compound; space group; case; method; remark; result
monoclinic Sr2CaPt6PdB2; C2/m; Al substituting for Pt (Al_Pt), 1/18 substitution; PET-MAD-S 1.6 (machine-learned potential); -; substitution energy 0.5 eV
monoclinic Mg3RhZn8; Cm; neutral Zn vacancy defect (Vac_Zn) (site 1 of 4), supercell size: 36 atoms, reference: pure elements; DFT (PBEsol); -; formation energy 0.3 eV
tetragonal ZnMnAsO; P4/nmm; neutral interstitial O (O_i), supercell size: 32 atoms, reference: pure elements; DFT (r2SCAN); doubtful; formation energy -0.1 eV
rhombohedral TaV2C2; R-3m; Zr substituting for vanadium (Zr_V), 1/14 substitution; DFT (PBEsol); -; substitution energy -0.1 eV